formula & symmetry & functional & position of the reflectivity dip [nm] & reflectance R(λ_dip) [%] \\
\hline
Ca2Mg3Pt2Sn & Cm, No. 8 & r2SCAN & 410 & 46 \\